{"compound": "MgHgTe₂", "space_group": "P3m1, No. 156", "system": "substitutional Li impurity at the Mg site (Li_Mg), 1 out of 9", "method": "LAK", "remark": "doubtful: it includes the strain energy of another functional's geometry", "substitution energy [eV]": 0.73}
{"compound": "Zr₅N₂", "space_group": "P1̄, No. 2", "system": "substitutional Ti impurity at the Zr site (Ti_Zr) (site 2 of 3), 1 out of 20", "method": "HSE06", "remark": "doubtful: it includes the strain energy of another functional's geometry", "substitution energy [eV]": 0.16}
{"compound": "ZrTiSeTe₃", "space_group": "Pm, No. 6", "system": "substitutional Al impurity at the Ti site (Al_Ti), 1 out of 4", "method": "HSE06+D3(BJ)", "remark": "doubtful: it includes the strain energy of another functional's geometry", "substitution energy [eV]": 1.71}
{"compound": "X1-lanthanum monosilicate", "system": "substitutional Ba impurity at the La site (Ba_La) (7-fold site), 1 out of 8", "method": "r²SCAN", "substitution energy [eV]": 4.51}
{"compound": "Y₅BSe₄", "space_group": "I4/m, No. 87", "system": "substitutional In impurity at the Y site (In_Y) (next to 2 B and 4 Se), 1 out of 15", "method": "r²SCAN", "substitution energy [eV]": 3.75}
{"compound": "Zr5Ga4", "space_group": "P63/mcm", "system": "Pb substituting for Ga (8-fold site), 1 in 16", "method": "r2SCAN+SOC", "substitution energy [eV]": 1.56}
{"compound": "HgZn₇SeTe₇", "space_group": "Pm, No. 6", "system": "substitutional I impurity at the Te site (I_Te) (site 3 of 7), 1 out of 14", "method": "LDA", "remark": "doubtful: it includes the strain energy of another functional's geometry", "substitution energy [eV]": 0.59}
{"compound": "RbKFe₂Se₄", "space_group": "C2, No. 5", "system": "substitutional P impurity at the Se site (P_Se) (5-fold site), 1 out of 16", "method": "SevenNet-l3i5 (machine-learned potential)", "substitution energy [eV]": 0.93}